1. Ca2Ni4B4ON (space group Cmmm): r2SCAN D(E) averaged from about 0.4 eV below to about 0.4 eV above E_F 0.363 states/eV per atom
2. CaLaCoCu (space group C2): r2SCAN+rVV10 D(E) averaged from about 0.4 eV below to about 0.4 eV above E_F 0.720 states/eV per atom
3. La2PdPtIn2Ga4 (space group C222): LDA D(E) averaged from about 0.4 eV below to about 0.4 eV above E_F 0.479 states/eV per atom
4. Ca8Pd3Au (space group P422): LDA D(E) averaged from about 0.4 eV below to about 0.4 eV above E_F 0.664 states/eV per atom
5. PbNi₂Sn₂O₇ (space group I4/mmm), lattice fixed to that of BaNi₂Sn₂O₇: PBEsol D(E) averaged from about 0.4 eV below to about 0.4 eV above E_F 0.164 states/eV per atom, spin polarization ratio near the Fermi energy -16.33 %, maximum local spin moment 1.494 μ_B
6. Sn₂PbGeSe₈ (space group P2/m), applied [100]–[010] shear of +4.5%: HSE06 D(E) averaged from about 0.4 eV below to about 0.4 eV above E_F 0.401 states/eV per atom
7. Ti2Cr2CN (space group Imma): HSE06 D(E) averaged from about 0.4 eV below to about 0.4 eV above E_F 0.333 states/eV per atom, isotropic shear modulus μ (Hill approximation) 180.9 GPa, Young's modulus (Voigt–Reuss–Hill average) 446.3 GPa, highest Γ-point phonon frequency of the simulation cell 680.3 cm-1, excess enthalpy over a mechanical mixture of P4/nmm TiCrN and P4/nmm TiCrC -5.036 meV/atom, Poisson's ratio (Voigt–Reuss–Hill average) 0.234
8. Rh₄Co (space group C2/m): v2-sregTM D(E) averaged from about 0.4 eV below to about 0.4 eV above E_F 1.301 states/eV per atom, spin polarization ratio near the Fermi energy -8.59 %, maximum local spin moment 1.828 μ_B
9. Sr₃LaFe₄C₄ (space group I4mm): PBEsol D(E) averaged from about 0.4 eV below to about 0.4 eV above E_F 0.791 states/eV per atom, isotropic shear modulus μ (Hill approximation) 33.02 GPa, Young's modulus (Voigt–Reuss–Hill average) 84.24 GPa, elastic stiffness coefficient c11 201.1 GPa, elastic stiffness coefficient c12 12.30 GPa, elastic stiffness coefficient c13 23.42 GPa
10. ZrTi₂SnS₈ (space group P2/m), ε_biax = +1.5% in the (001) plane, all other strains zero: LDA D(E) averaged from about 0.4 eV below to about 0.4 eV above E_F 0.188 states/eV per atom
11. Sr₂Cu₃O₅ (space group Cmmm): SOGGA D(E) averaged from about 0.4 eV below to about 0.4 eV above E_F 0.274 states/eV per atom
12. FeRuIr₆ (space group Cmmm): PBEsol (remark: not the ground state) D(E) averaged from about 0.4 eV below to about 0.4 eV above E_F 1.022 states/eV per atom, spin polarization ratio near the Fermi energy 0.40 %, isotropic shear modulus μ (Hill approximation) 218.9 GPa, Young's modulus (Voigt–Reuss–Hill average) 539.3 GPa, highest Γ-point phonon frequency of the simulation cell 218.8 cm-1, maximum local spin moment 2.328 μ_B